{"formula": "ordered InP0.5As0.5", "sg": "R3m, no. 160", "xc": "PET-OMat-S+D3(BJ) (machine-learned potential)", "energy of formation [eV per atom]": -0.17}